Computed values

MoHg<sub>7</sub> intermetallic (Fm-3m) was studied in revTPSS (remark: doubtful), where its D(E) averaged from about 0.2 eV below to about 0.2 eV above E<sub>F</sub> equals 0.266 states/eV per atom.
LaNiSi (lanthanum nickel silicide) (I4<sub>1</sub>md) was studied in DFT-PBE, where its D(E) averaged from about 0.2 eV below to about 0.2 eV above E<sub>F</sub> equals 0.772 states/eV per atom.
Within rSCAN, Pd<sub>2</sub>GeSi (Pmc2<sub>1</sub>) (+3.6% shear strain between [001] and [100]) is found to have a D(E) averaged from about 0.2 eV below to about 0.2 eV above E<sub>F</sub> of 0.271 states/eV per atom.
Within WC, α′-InAg<sub>3</sub> (Pm-3m) (+0.8% biaxial strain in the (111) plane) (remark: doubtful) is found to have a D(E) averaged from about 0.2 eV below to about 0.2 eV above E<sub>F</sub> of 0.319 states/eV per atom.
Within PBEsol+U, fluorite PrO2 (Fm-3m) (at 8 GPa) is found to have a D(E) averaged from about 0.2 eV below to about 0.2 eV above E<sub>F</sub> of 1.132 states/eV per atom, a ⟨v<sub>F</sub>⟩ of 1.323 10⁵ m/s, a spin polarization near the Fermi level of 100 % and a max. atomic spin moment m<sub>s</sub> of 1.445 Bohr magnetons. Measurements on PrO2 (Fm-3m) at ambient pressure find an ordered moment of 0.6 μB (for Pr, low temperature, approximate value).
Sc6CdB2Sb (P4/mmm) (+3.6% uniaxial strain along [001]) was studied in DFT-PBEsol, where its D(E) averaged from about 0.2 eV below to about 0.2 eV above E<sub>F</sub> equals 0.666 states/eV per atom, its elastic strain energy equals 12.86 meV/atom and its σ (uniaxial, tension positive) equals 5.763 GPa.
MoHfSi<sub>2</sub>C<sub>4</sub> (P3m1) (-3% biaxial strain in the (0001) plane) was studied in DFT-PBE (remark: doubtful), where its D(E) averaged from about 0.2 eV below to about 0.2 eV above E<sub>F</sub> equals 0.264 states/eV per atom.
Within DFT-r2SCAN, TiRu2NiSi4 (Pm) (remark: doubtful: the average over energy may be far from the value at the Fermi level itself, and can even change the other way) is found to have a D(E) averaged from about 0.2 eV below to about 0.2 eV above E<sub>F</sub> of 0.403 states/eV per atom.
Within DFT-r2SCAN, Pt<sub>6</sub>GaPb intermetallic (P4/mmm) is found to have a D(E) averaged from about 0.2 eV below to about 0.2 eV above E<sub>F</sub> of 0.480 states/eV per atom.
In<sub>2</sub>PbHfO<sub>4</sub> (indium lead hafnium oxide) (P-3m1) was studied in DFT-PBEsol, where its D(E) averaged from about 0.2 eV below to about 0.2 eV above E<sub>F</sub> equals 0.268 states/eV per atom.
Within vdW-DF, Pd3Al (Pm-3m) (on the lattice of Ni3Al) is found to have a D(E) averaged from about 0.2 eV below to about 0.2 eV above E<sub>F</sub> of 0.614 states/eV per atom and a ⟨v<sub>F</sub>⟩ of 4.297 10⁵ m/s.
A two-dimensional crystal of TaTe<sub>2</sub> (tantalum telluride) was studied in SCAN, where its D(E) averaged from about 0.2 eV below to about 0.2 eV above E<sub>F</sub> equals 0.657 states/eV per atom.